Al(111) + 3.6 Br nm⁻² (terrace), etch step *AlBr2 + *Br → AlBr3(g) (the Al is an adatom, and takes Br from the terrace), 1.10 nm^2 surface supercell by rev-vdW-DF2//r2SCAN+rVV10 (remark: not checked against measurements) -> energy change of reaction through to fully separated products 1.16 eV, reaction energy with the products still adsorbed -0.32 eV, ΔE_des of the gaseous product 1.48 eV
decomposition of surface-bound COOH to surface-bound CO and OH on aluminum-terminated Al3Ti(110) by RPBE//rev-vdW-DF2 (remark: not checked against measurements) -> ΔE of reaction with adsorbates at infinite separation -1.05 eV
dissociation of adsorbed AlClF into adsorbed AlF and Cl on the Al/Rh-terminated RhAl(110) surface by rev-vdW-DF2 (remark: this method puts whole depositions too far uphill) -> ΔE of reaction with adsorbates at infinite separation 0.03 eV
reaction Mo(PhEt)* → Mo* + PhEt* on Mo(111), PhEt: ethylbenzene by optB88-vdW//rev-vdW-DF2 (remark: this method puts whole depositions too far uphill) -> ΔE of reaction with adsorbates at infinite separation 0.58 eV